Calculated properties

Q: What does BEEF-vdW give for orthorhombic TaTiCo6 [#25]?
A: The density of states within about 0.4 eV of the Fermi level is 1.087 states/eV per atom, the spin polarisation near the Fermi level is -48.22 % and the largest spin moment on one atom is 1.247 μB.

Task: estimate the DFT-LDA result for a freestanding sheet of triclinic CuV2F12 [#2] (number of layers: 1).
Answer: ionization energy 8.2 eV

Q: What does rVV10 give for Li substituting for Cu in LaCu2Sb2Se2O4 [I4/mmm] (1 in 8)?
A: The substitution energy is -1.5 eV.

Task: estimate the r2SCAN meta-GGA result for tetragonal CoFePd3Ni3 [#99].
Answer: volume 13 Å³/atom

Task: estimate the BEEF-vdW result for orthorhombic TiV2Mn [#71] (remark: doubtful: it includes the strain energy of another functional's geometry).
Answer: energy of formation -0.1 eV/atom

Q: What does DFT (PBEsol) give for a manganese dopant on a zinc site in zinc orthosilicate phase II (on 1 of 12 sublattice sites)?
A: The calculated widest gap near the Fermi level is 1.001 eV and the calculated gap between filled and empty levels is 1.001 eV.
In the lab, undoped Zn2SiO4 (willemite, R-3) shows a band gap of 5.4 eV.

Q: What does DFT (PBEsol) give for a ruthenium dopant on an iridium site in orthorhombic Hf2ZrIrN [#63] (on 1 of 6 sublattice sites)?
A: The density of states within about 0.4 eV of the Fermi level is 0.556 states/eV per atom.

Task: estimate the r2SCAN meta-GGA result for orthorhombic ordered Al0.75Ga0.25Sb0.5As0.5 [#35].
Answer: density 4.343 g/cm³, mean distance to the nearest neighbour 2.531 Å, lattice constant a 8.371 Å, lattice constant b 8.377 Å, lattice constant c 5.933 Å and mean distance from Sb to its 4 nearest neighbours 2.632 Å

Task: estimate the DFT (PBEsol) result for the (11-20) face of trigonal BaCo2F6 [#162] (t_film = 5.3 Å).
Answer: largest spin moment on one atom 2.503 μB

Q: What does vdW-DF3-opt1 give for the (110) face of tetragonal Ba2Zn [#139] (t_film = 14.3 Å)?
A: The work function is 2.7 eV.

Q: What does r2SCAN meta-GGA give for a neutral P-on-Se antisite in Ti4C2PSe [P-6m2] (32-atom cell, from the pure elements)?
A: The defect formation energy is 0.4 eV.

Q: What does DFT (PBEsol) give for PdPt5Cu4 [P2/m]?
A: The energy of formation is -0.1 eV/atom.

Task: estimate the N12 result for W2BC2 [Imm2].
Answer: density of states within about 0.4 eV of the Fermi level 0.426 states/eV per atom

Task: estimate the HSE06 hybrid DFT result for Zr substituting for W (site 2 of 2) in HfW3C4 [P-1] (1 in 12) (remark: doubtful: the cells may differ in a second way, such as a distortion that only some of them made, so their differences needn't come from the stated change).
Answer: density of states within about 0.4 eV of the Fermi level 0.219 states/eV per atom

Q: What does r2SCAN+SOC give for a neutral helium interstitial in tetragonal Ta3Nb2Au [#123] (24-atom supercell)?
A: The density of states within about 0.4 eV of the Fermi level is 0.818 states/eV per atom.

Q: What does PET-MAD-S 1.6 (machine-learned potential) give for tetragonal AuAg4 [#87]?
A: The volume is 18 Å³/atom.